Y3Sn5Bi2 in Cmmm by r2SCAN+rVV10 => bulk resistivity times mean free path along the axis where the product is largest 38.2 ×10⁻¹⁶ Ω m²
ScPd5Zn4 in P4/mmm by r²SCAN => elastic modulus c11 161 GPa, elastic modulus c12 155 GPa, elastic modulus c13 115 GPa, elastic modulus c33 243 GPa, elastic modulus c44 59.8 GPa, elastic modulus c66 85.5 GPa
CaBi4Si3O13 in P6_3 by r²SCAN => average volume per atom 14 Å³/atom
Mo2Mn3Si in P6_3/mmc by r²SCAN => net magnetic moment μ 0.0 Bohr magnetons per atom
La3Mg2Au3Sn in Amm2 by r²SCAN => modulus of elasticity in shear 27.0 GPa, E 71.5 GPa, Poisson's coefficient ν 0.32, theoretical density 8.56 g/cm3, K 67.0 GPa, universal elastic anisotropy (AU) 0.19
La2Pd3AgSi4 in P-4m2 by r²SCAN => bare Drude plasma energy 4.78 eV, smallest principal value of unscreened ħω_p 3.73 eV, lowest plasmon excitation energy 14.55 eV, −ε′/ε″ (633 nm) 0.11, solar absorptivity of the opaque material 43 %, luminous transmittance T_lum for a 10 nm thin film 34 %
V2MoCr in Imm2 by r²SCAN => site-projected magnetic moment of Mo 0.05 μB, site-projected magnetic moment of Cr -1.15 μB
Sr2RhIrIn4 in Amm2 by r²SCAN => bare Drude plasma energy 4.23 eV, smallest principal value of unscreened ħω_p 3.04 eV, lowest plasmon excitation energy 11.81 eV, −ε′/ε″ (633 nm) 0.33, solar absorptivity of the opaque material 42 %, luminous transmittance T_lum for a 10 nm thin film 36 %
Li2CuBr3 in Imm2 by r2SCAN shifted to the HSE06 gap => direct absorption onset at α = 1 μm⁻¹ 3.98 eV, theoretical onset–gap separation (E_onset − E_gap) 0.17 eV, direct absorption onset at α = 10 μm⁻¹ 5.10 eV, direct contribution to the absorption coefficient at 589 nm 0.00 per μm, η_max of an ideal 0.5 μm thick solar cell (direct transitions only) 0.1 %
Tl2CuUBr8 in P2/m by r2SCAN+U shifted to the HSE06 gap => n∞ 2.25, electronic contribution to the dielectric constant 5.08, refractive index at 589 nm 1.82, long-wavelength refractive-index anisotropy 0.782, birefringence Δn at 589 nm 0.854, direct absorption onset at α = 1 μm⁻¹ 1.33 eV
CaRu2O6 in P-31m by r²SCAN => separation of the two highest valence bands in the VBM spin channel 0.00 eV
NaAg5Cl8 in I-4 by r2SCAN+rVV10 => volume-normalized absorption cross section of a small nanosphere in water (400–700 nm) 5.8 μm²/μm³, volume-normalized absorption cross section of a small nanosphere in water (700–1350 nm) 21 μm²/μm³